Calculated properties

According to r2SCAN + SOC, Co3Zn5 [Cmmm] has an anisotropy constant K of 0.23 MJ/m³, a magnetocrystalline anisotropy energy of 0.048 meV per magnetic atom, a magnetocrystalline anisotropy field μ₀H_A of 1.1 T, a hardness parameter κ of 0.99 and a theoretical maximum energy product of 59 kJ/m³. At the r2SCAN + SOC level, CoRu2Y3 [P4/mmm] shows an anisotropy constant K of -0.044 MJ/m³ and a magnetocrystalline anisotropy energy of -0.032 meV per magnetic atom. At the r2SCAN + SOC level, La3N5V [I4/mcm] shows an anisotropy constant K of 0.042 MJ/m³ and a magnetocrystalline anisotropy energy of 0.035 meV per magnetic atom. According to r2SCAN + SOC, CoMn2Pd [P4/mmm] has an anisotropy constant K of 0.20 MJ/m³, a magnetocrystalline anisotropy energy of 0.023 meV per magnetic atom, a magnetocrystalline anisotropy field μ₀H_A of 0.26 T, a hardness parameter κ of 0.25 and a theoretical maximum energy product of 358 kJ/m³. According to r2SCAN + SOC, GeV3 [P4/mmm] has an anisotropy constant K of 0.059 MJ/m³ and a magnetocrystalline anisotropy energy of 0.0099 meV per magnetic atom. At the r2SCAN + SOC level, In3Mn2Zr3 [P-62m] shows an anisotropy constant K of 0.20 MJ/m³, a magnetocrystalline anisotropy energy of 0.10 meV per magnetic atom, a magnetocrystalline anisotropy field μ₀H_A of 1.7 T, a hardness parameter κ of 1.64 and a theoretical maximum energy product of 19 kJ/m³. According to r2SCAN + SOC, α-chromium sesquioxide has an anisotropy constant K of 0.025 MJ/m³ and a magnetocrystalline anisotropy energy of 0.0038 meV per magnetic atom. According to r2SCAN + SOC, potassium tetrafluoroferrate(III) [Pnma] has an anisotropy constant K of 0.059 MJ/m³ and a magnetocrystalline anisotropy energy of 0.033 meV per magnetic atom. At the r2SCAN + SOC level, Fe2PtRh6 [C2/m] shows an anisotropy constant K of 0.55 MJ/m³ and a magnetocrystalline anisotropy energy of 0.21 meV per magnetic atom. According to r2SCAN + SOC, AuGa2V [P4/mmm] has an anisotropy constant K of -1.62 MJ/m³ and a magnetocrystalline anisotropy energy of -0.62 meV per magnetic atom. At the r2SCAN + SOC level, Li2MnS4Sc [P2/m] shows an anisotropy constant K of 0.043 MJ/m³, a magnetocrystalline anisotropy energy of 0.036 meV per magnetic atom, a magnetocrystalline anisotropy field μ₀H_A of 0.31 T, a hardness parameter κ of 0.68 and a theoretical maximum energy product of 23 kJ/m³. According to r2SCAN + SOC, FeMnNb2 [Fm-3m] has an anisotropy constant K of 0.054 MJ/m³ and a magnetocrystalline anisotropy energy of 0.019 meV per magnetic atom. According to r2SCAN + SOC, Fe5Rh [P4/mmm] has an anisotropy constant K of 0.036 MJ/m³ and a magnetocrystalline anisotropy energy of 0.0033 meV per magnetic atom. According to r2SCAN + SOC, ZnV2Te4 [I41/amd] has an anisotropy constant K of -2.77 MJ/m³ and a magnetocrystalline anisotropy energy of -1.6 meV per magnetic atom. According to r2SCAN + SOC, Ni14PtRh [Amm2] has an anisotropy constant K of 1.00 MJ/m³, a magnetocrystalline anisotropy energy of 0.075 meV per magnetic atom, a magnetocrystalline anisotropy field μ₀H_A of 3.3 T, a hardness parameter κ of 1.48 and a theoretical maximum energy product of 114 kJ/m³. At the r2SCAN + SOC level, Hf3Mn4P4 [Immm] shows an anisotropy constant K of 0.089 MJ/m³ and a magnetocrystalline anisotropy energy of 0.022 meV per magnetic atom. At the r2SCAN + SOC level, FePt9Rh2 [P4/mmm] shows an anisotropy constant K of 2.07 MJ/m³ and a magnetocrystalline anisotropy energy of 2.3 meV per magnetic atom. According to r2SCAN + SOC, Fe2Zn [P-3m1] has an anisotropy constant K of 0.13 MJ/m³, a magnetocrystalline anisotropy energy of 0.015 meV per magnetic atom, a magnetocrystalline anisotropy field μ₀H_A of 0.21 T, a hardness parameter κ of 0.27 and a theoretical maximum energy product of 221 kJ/m³. At the r2SCAN + SOC level, Fe2Pt3Zn [P4/mmm] shows an anisotropy constant K of 3.45 MJ/m³, a magnetocrystalline anisotropy energy of 0.90 meV per magnetic atom, a magnetocrystalline anisotropy field μ₀H_A of 8.6 T, a hardness parameter κ of 2.06 and a theoretical maximum energy product of 203 kJ/m³. According to r2SCAN + SOC, YCrBr6 [C2] has an anisotropy constant K of 0.0081 MJ/m³. At the r2SCAN + SOC level, V2Cr2C3 [C2/m] shows an anisotropy constant K of 0.054 MJ/m³ and a magnetocrystalline anisotropy energy of 0.011 meV per magnetic atom. At the r2SCAN + SOC level, Cr6MnFe [P4/mmm] shows an anisotropy constant K of -0.092 MJ/m³ and a magnetocrystalline anisotropy energy of -0.0073 meV per magnetic atom. According to r2SCAN + SOC, TiFe6Ga [Cmmm] has an anisotropy constant K of 0.24 MJ/m³, a magnetocrystalline anisotropy energy of 0.025 meV per magnetic atom, a magnetocrystalline anisotropy field μ₀H_A of 0.38 T, a hardness parameter κ of 0.35 and a theoretical maximum energy product of 363 kJ/m³. According to r2SCAN + SOC, CaCo2NSb [Cmcm] has an anisotropy constant K of 0.60 MJ/m³ and a magnetocrystalline anisotropy energy of 0.15 meV per magnetic atom.